DFT results

Compound, Case, Method, Remark, ω_harm [cm⁻¹]
Q³ α-cristobalite SiO2(101) surface (4.9 SiOH nm⁻²), "band of the bend of OH bonded to Si (mixed with the Si-O stretch of OH bonded to Si; motion of the slab's own bonds; the higher in wavenumber of 2 such; one mode per cell) at the reacting site after the step Mg-O-H* + HfCl4 → Mg-O-HfCl3* + HCl (earlier: MgCp2 binds at O-H and loses Cp as CpH, then H2O replaces the grafted group's Cp with OH, releasing CpH), 1.6 nm² per periodic cell", rev-vdW-DF2, such values missed their lab check in r2SCAN+rVV10; the product may have lower forms, 949